First-principles data

formula & system & method & remark & ¹¹⁵In quadrupolar coupling constant C_Q [MHz] \\
\hline
amorphous oxide of In and Ga in the atomic ratio 3:1 & In atom (bonded to 5 O; to 6 O without the defect; 3.80 Å from the defect) at interstitial H (charge -1; as a hydroxyl; nearest metals Ga at 2.3 Å, Ga at 2.4 Å, In at 2.8 Å, In at 3.0 Å and In at 3.1 Å) & HSE06 on r2SCAN geometries & such values missed their lab check, which had only other elements; a learned potential made the glass; it may ionize in a larger cell; metals trap two of the electrons, and in HSE06 such forms are almost never as stable as charge +1 & 289 \\